Calculated properties

crystal & symmetry & case & theory & remark & result \\
\hline
Al$_{2}$NP & Pmc2$_{1}$ & - & DFT-PBEsol & - & atomic volume 15 Å³ per atom \\
Y4Co4InGa & P4/m & - & DFT-HSE06 & doubtful: it relaxed to a cell whose proportions differ from the given one's by over 8% & N(E) within ~0.4 eV of E$_{F}$ 0.363 states/eV per atom; spin polarization ratio near the Fermi energy 12.68 %; Voigt–Reuss–Hill shear modulus 41.85 GPa; isotropic Young's modulus in the Voigt–Reuss–Hill (VRH) scheme 103.0 GPa; maximum spin magnetic moment on a single atom 1.813 μB; ν$_{VRH}$ 0.231 \\
YLaSbO$_{2}$(100) surface & I4mm & t$_{film}$ = 3.9 Å & DFT-r2SCAN & - & mean NN distance 2.400 Å; film thickness measured between the outermost atomic centers 3.603 Å; minimum nearest-neighbour distance 2.130 Å \\
NiSrGe$_{3}$(100) surface & I4mm & t$_{film}$ = 8.7 Å & DFT-PBEsol & - & γ$_{surf}$ 0.9 J/m² \\
InCsBr$_{2}$(001) surface & C2/c & t$_{film}$ = 6.7 Å & DFT-HSE06 & - & calculated minimum vertical band gap 3.100 eV \\
Bi$_{3}$ScS$_{6}$(010) surface & P2$_{1}$/m & t$_{film}$ = 7.7 Å & HSEsol+SOC & - & calculated band gap 1.5 eV \\
Fe6Pd8CoNi & Cmmm & - & DFT-PBEsol & - & mass density 10.35 g/cm^3; mean NN distance 2.633 Å; lattice parameter a 5.320 Å; unit-cell parameter b 14.79 Å; unit-cell edge length c 5.322 Å; avg. distance from Ni to its 12 NNs 2.640 Å \\
ScZrAl & I4mm & Ta substituting for Zr, 1 in 9 & DFT-r2SCAN & - & substitution energy 0.7 eV \\
CoRu$_{2}$(0001) surface & P$\bar{3}$m1 & t$_{film}$ = 18.9 Å & PBEsol+SOC & - & N(E) within ~0.2 eV of E$_{F}$ 1.506 states/eV per atom; maximum spin magnetic moment on a single atom 1.009 μB; maximum on-site orbital magnetic moment (absolute value) 0.060 μB \\
AlMn$_{2}$Ti & P4/mmm & $\mathrm{Cu_{Mn}}$ defect, substituted fraction x = 1/16 & SOGGA & - & N(E) within ~0.4 eV of E$_{F}$ 0.713 states/eV per atom; spin polarization ratio near the Fermi energy -51.50 %; total spin magnetic moment of the cell 19.83 μB; maximum spin magnetic moment on a single atom 1.847 μB \\
β-Sr2SiO4 & P21/c & Ru substituting for Si, 1 in 4 & LMBJ & doubtful & calculated largest E$_{g}$ near the Fermi energy 2.043 eV \\
MnTaGe(10$\bar{1}$0) surface & P$\bar{6}$2m & t$_{film}$ = 22.2 Å & HSE12s & - & N(E) within ~0.2 eV of E$_{F}$ 0.333 states/eV per atom; spin polarization ratio near the Fermi energy 31.37 %; maximum spin magnetic moment on a single atom 4.066 μB \\